gaseous FeCp(CO), name: carbonyl(cyclopentadienyl)iron / ωB97M-V//ωB97X-D3(BJ) (remark: not checked against measurements) / vertical ionization energy 7.39 eV
a-GaZnO (Ga:Zn = 1:1), Zn atom (neighbours O at 1.92, 1.99 and 2.04 Å; nearest metal Ga at 2.54 Å; 1.7 Å from the defect) at an O vacancy holding one H (charge 0; as H on metal; the missing O was bonded to 1 Ga and 2 Zn; nearest metals Ga at 1.6 Å, Zn at 1.7 Å, Zn at 2.3 Å, Ga at 3.2 Å and Ga at 3.4 Å) / HSE06 on r2SCAN geometries (remark: not checked against measurements; a learned potential made the glass; the isotropic part lacks core polarization; this form is never the stable one in HSE06) / isotropic ⁶⁷Zn hyperfine coupling 367 MHz / principal ⁶⁷Zn hyperfine value (smallest in size) 353 MHz / principal ⁶⁷Zn hyperfine value (middle in size) 355 MHz / principal ⁶⁷Zn hyperfine value (largest in size) 393 MHz
amorphous In-Ga-Zn oxide (In:Ga:Zn = 2:1:2), O atom (neighbours Ga at 1.83 Å (which has 3 O), In at 2.22 Å (5 O), In at 2.37 Å (6 O), In at 2.46 Å (6 O); 3.32 Å from the defect) at an O vacancy (charge +1; the missing O was bonded to 1 In and 2 Ga; nearest metals Ga at 1.7 Å, Ga at 1.9 Å, In at 2.6 Å, Ga at 3.1 Å and Zn at 3.4 Å) / DFT-r2SCAN (remark: a learned potential made the glass; this form is never the stable one in HSE06) / net s spin on the atom (in its PAW sphere) 0.005 electrons / net p spin on the atom (in its PAW sphere) 0.063 electrons
amorphous HfO2 surface bearing 6.7 OH groups per nm², reaction O-H* + SiMe(NMe2)3 → O-SiMe(NMe2)2* + HNMe2 (SiMe(NMe2)3 = tris(dimethylamino)(methyl)silane), 1.19 nm² cell, gas at 10 Pa / transition-state theory on ωB97M-V//r2SCAN+rVV10 (remark: r2SCAN+rVV10 missed its lab check on sticking probabilities; one patch of a glass that a learned potential made) / Arrhenius activation energy of the reaction from the adsorbed state (250 °C) 1.08 eV / log10 of the rate constant of the reaction from the adsorbed state in s⁻¹ (250 °C) 1.1 / log10 of the reverse rate constant in s⁻¹ (250 °C) -3.9 / log10 of the reaction probability per collision (250 °C) -7.8